Calculated properties

We ran r2SCAN on the (10-10) surface of LiYbCu2P2 in P-3m1 (10.2 Å film) and found that its mean distance to the nearest neighbour is 2.380 Å, its distance between the film's outermost nuclei is 9.110 Å and its shortest distance between two atoms is 2.190 Å. We ran PBEsol on a (101̄1) slab of Ru7 Ta6 in R3̄m, rhombohedral (4.4 Å thick film) and found that its density of states within about 0.2 eV of the Fermi level is 1.141 states/eV per atom. We ran HSE06 on a (110) slab of Pd1 Rh5 in P4/mmm, tetragonal (7.6 Å thick film) and found that its work function is 5.24 eV. When a (112̄0) slab of ordered Mg₀.₄Cd₀.₆S in R3̄m, rhombohedral (3.8 Å thick film) is calculated with HSE06 (remark: doubtful: it includes the strain energy of another functional's geometry), the surface energy is 0.51 J/m2. When Al3 Hf1 in Fmmm, orthorhombic is calculated with r2SCAN, the volume is 17.0 Å³/atom. When a (110) slab of Cu4 Ni1 in I4/m, tetragonal (11.9 Å thick film) is calculated with PBEsol+DMFT, the largest lasting moment of a d shell in the paramagnet is 0.160 μB, the largest instantaneous moment of a d shell is 0.960 μB and the mass enhancement of the quasiparticles is 1.348. We ran HSE06 on a (010) slab of Cs2 Pb2 Se4 Sr1 in C2/m, monoclinic (8.6 Å thick film) and found that its theoretical smallest direct gap is 2.527 eV. We ran LDA on a (110) slab of Ag1 Sb1 Sn1 in F4̄3m, cubic (7.1 Å thick film) (remark: doubtful: it includes the strain energy of another functional's geometry) and found that its surface energy is 0.62 J/m2.